crystal & symmetry & case & functional & remark & result \\
\hline
rutile SnO2 & P42/mnm & Si on Sn's site, charge 0, D2h symmetry, local vibrational mode: the 3rd highest of 3, in a phonon gap & r²SCAN & its lab check passed, but had no case like this; may lie within the host's longitudinal optical band & mode frequency (harmonic) 400 cm^-1 \\
wurtzite Al0.75Sc0.25N with Si on 4.17% of the cation sites and C on 4.17% of the anion sites & - & stress-free, one quasi-random Al34Sc12Si2C2N46 cell, lowest unconstrained path found for polarization reversal in 48 formula units & HSE06 on r²SCAN+rVV10 geometries & not checked against measurements & ferroelectric switching barrier 82.8 meV per formula unit \\
reaction Ru(CH3)Cp(CO)2* → RuCp(CO)2* + CH3* on Ru(0001) precovered with 6.3 CH3 per nm² & - & 1.59 nm² cell & rev-vdW-DF2 & this method missed its lab check on clean surfaces' barriers; the layer rearranges into a higher form than its reference, and a lower one may exist; the search may have missed a lower arrangement of the layer; any barrier to entering the layer is left out & apparent activation energy relative to the gas-phase reactant -0.42 eV \\
Si3H8* → SiH3SiH2* + SiH3* over NiSi(111) terminated by Ni and Si, iPr-amd precoverage 1.3 nm⁻² & - & 1.54 nm² cell, iPr-amd: N,N'-diisopropylacetamidinate & RPBE//rev-vdW-DF2 & the layer rearranges into a higher form than its reference, and a lower one may exist & reverse reaction barrier with respect to separately adsorbed products 2.34 eV; apparent activation energy relative to the gas-phase reactant 2.17 eV \\